First-principles data

r2SCAN gives a Co atom occupying a Pt lattice site (Co_Pt) (site 3 of 3) in Sr2CaPt4Ga3 in C222, No. 21 (1 in 12) a density of states N(E) averaged over approximately EF ± 0.4 eV of 0.458 states/eV per atom.
HSE06+D3(BJ) gives a S atom occupying a Te lattice site (S_Te) in 1T-hafnium(IV) telluride (1 in 18) a substitution energy E_sub of -1.2 eV.
SOGGA predicts that the (1 0 0) surface of HfPtPdCu in I-4m2, No. 119 (9.9 Å film) (remark: doubtful: it includes the strain energy of another functional's geometry) has an E_surf of 2.5 J/m².
mBEEF predicts that Y2SiSe in R-3m (remark: doubtful: it includes the strain energy of another functional's geometry) has a heat of formation of -1.5 eV/atom.
WC gives a Pb atom occupying a Fe lattice site (Pb_Fe) (site 2 of 2) in 6H-BaFeO3 (1 in 6) a density of states N(E) averaged over approximately EF ± 0.4 eV of 0.206 states/eV per atom, a spin polarization around the Fermi energy of -57.56 %, a net spin magnetization integrated over the cell of 17.97 Bohr magnetons and a largest atomic spin magnetic moment of 3.652 Bohr magnetons.
MACE-MPA-0 (machine-learned potential) gives HfZr5In6 in Immm (remark: without LO-TO splitting) a top zone-centre optical mode of 174 1/cm.
vdW-DF-C09 gives a neutral Fe interstitial (Fe_i) in RbAg2FeV2O8 in P-3, No. 147 (42-atom cell) (remark: not the ground state) a net spin magnetization integrated over the cell of 17 Bohr magnetons and a largest atomic spin magnetic moment of 3.685 Bohr magnetons.
r2SCAN predicts that the (11-20) surface of YAlCO in P63mc, No. 186 (5.1 Å film) has a CBM depth below vacuum of 2.6 eV.